* monoclinic HfO2, Hf-site Au (Au(Hf)), charge -2, spin 1/2, about C1 symmetry, nucleus: O with 3 Hf at 2.08 to 2.22 Å and 1 Au at 2.09 Å, 2.09 Å from the atom with the most spin: PBEsol on HSE06 geometries ¹⁷O Fermi contact term -43.3 MHz, anisotropic ¹⁷O hyperfine coupling constant b (A∥ = a + 2b) -12.5 MHz, C_Q(¹⁷O) -2.85 MHz, integrated spin magnetization in the atom's Voronoi volume 0.079 electrons
* low quartz (SiO2), As–vacancy complex (As(Si)–V(O)), charge 0, spin 1/2, about C1 symmetry, nucleus: O with 2 Si at 1.62 to 1.63 Å, 1.63 Å from the atom with the most spin: r²SCAN on HSE06 geometries (remark: in a test radical the isotropic part was over 25% off the all-electron value) ¹⁷O Fermi contact term -73.3 MHz, anisotropic ¹⁷O hyperfine coupling constant b (A∥ = a + 2b) -5.74 MHz
* alpha-Al2O3 (#167), Al-site C (C(Al)), charge 0, spin 1/2, about C3 symmetry, nucleus: O with 3 Al at 1.76 to 1.86 Å, 2.63 Å from the atom with the most spin, mean of 3 alike: PBEsol on HSE06 geometries ¹⁷O Fermi contact term -4.60 MHz, anisotropic ¹⁷O hyperfine coupling constant b (A∥ = a + 2b) -2.47 MHz, C_Q(¹⁷O) 3.13 MHz, integrated spin magnetization in the atom's Voronoi volume 0.017 electrons